Computed values

tetragonal TiO2 (P4_2/nmc) | HSE06 | calculated band gap 4.03 eV; vs experiment: TiO2 (phase not stated): band gap = 3.05 eV (above 800 K)
orthorhombic HgMn2SSe2 (Imm2) | MACE-MPA-0 (machine-learned potential) | G_Hill 10.45 GPa | polycrystalline Young's modulus (Hill) 28.85 GPa
L12 AuNi3 | PBEsol | density of electronic states g(E) within roughly 0.2 eV on either side of the Fermi level 1.756 states/eV per atom | Fermi-surface average of vF 2.135 10⁵ m/s | spin polarization P close to the Fermi level -78.34 % | maximum spin magnetic moment on a single atom 0.565 μ_B
rhombohedral SrAl2HfO6 (R32) | rVV10 | average electron effective mass 0.64 m0
tetragonal Sr2TiSnO6 (P4/mmm), sheared by +6.75% between the [110] and [001] axes | PBE | elastic strain energy 17.19 meV per atom | stress in shear 6.263 GPa
cubic CdAl2Te4 (Fd-3m) | MACE-MPA-0+D3(BJ) (machine-learned potential) (remark: without LO-TO splitting) | highest phonon wavenumber at q = 0 (without LO–TO splitting) 304 cm⁻¹
trigonal CuSbCl2I2 (P3m1) | PBE+D3(BJ) | cell parameter a 4.146 Å | cell parameter along the c axis 11.22 Å | mass per unit volume 5.072 g/cm3 | average distance from each atom to its closest neighbor 2.804 Å | longest Cu–neighbour distance in the first coordination sphere 2.818 Å
MgGa2GeN4 (I-4) | PBEsol | formation energy from the elements -0.59 eV atom⁻¹
orthorhombic MnNiS2 (Imma) | LDA | mass per unit volume 5.669 g/cm3 | average distance from each atom to its closest neighbor 2.331 Å | cell parameter a 6.646 Å | unit cell dimension b 9.405 Å | cell parameter along the c axis 6.664 Å
cubic HfZrPtAl (F-43m) | PET-OMat-S (machine-learned potential) | G_Hill 5.30 GPa | polycrystalline Young's modulus (Hill) 15.68 GPa | C11 135.6 GPa | C12 109.5 GPa | C44 2.60 GPa | ν_VRH 0.478
tetragonal Ba2SrSn3O9 (P4/mmm) | PW91 | formation energy from the elements -2.22 eV atom⁻¹
tetragonal Sr2RuMnO6 (I4/m) | PBE+U | formation energy from the elements -2.40 eV atom⁻¹
GeSi3C3Sn (Pm), at 10 GPa | CHGNet 0.3.0 (machine-learned potential) | V/N 13.2 A^3/atom
orthorhombic TaW2ReSe8 (Pmm2) | r²SCAN+rVV10 | density of electronic states g(E) within roughly 0.4 eV on either side of the Fermi level 0.319 states/eV per atom | spin polarization P close to the Fermi level 12.41 %
monoclinic ordered Hg0.25Zn0.75S (Pm), at 3 GPa | PBEsol | minimum optical phonon frequency ω_min at the Γ point (imaginary modes negative) 22.86 cm⁻¹
cubic TaW3 (Pm-3n) | LDA | density of electronic states g(E) within roughly 0.2 eV on either side of the Fermi level 0.670 states/eV per atom
orthorhombic RuNbO4 (Cmmm), under uniaxial strain of +0.8% in the [100] direction | PBE | cell parameter a 6.751 Å | unit cell dimension b 6.744 Å | cell parameter along the c axis 3.034 Å | mass per unit volume 6.202 g/cm3 | average distance from each atom to its closest neighbor 2.020 Å | smallest first-neighbour distance of oxygen 2.016 Å
tetragonal Rb2PbCdF6 (P4/mmm) | PET-MAD-S 1.6 (machine-learned potential) | bulk modulus B0 50 GPa
cubic Sr2CrSnO6 (Fm-3m) | HSE06 | maximum spin magnetic moment on a single atom 2.218 μ_B
MgAgAs-type ErNiSb, -1.5% isotropic strain within the (001) plane | PBEsol | mass per unit volume 9.642 g/cm3 | average distance from each atom to its closest neighbor 2.689 Å | smallest first-neighbour distance of antimony 2.689 Å | longest Sb–neighbour distance in the first coordination sphere 2.689 Å | relative change in the (001) interplanar spacing 0.765 %
orthorhombic Li3FeN2 (Ibam), at 8 GPa | PBE | net spin moment 0.13 μB/atom
cubic perovskite CsGeBr3 | PBEsol | V/N 32.6 A^3/atom
Sn4C9Si3 (P3m1) | PBEsol | density of electronic states g(E) within roughly 0.4 eV on either side of the Fermi level 0.168 states/eV per atom
hexagonal AuCu2Sn (P-6m2) | PBEsol | formation energy from the elements 0.07 eV atom⁻¹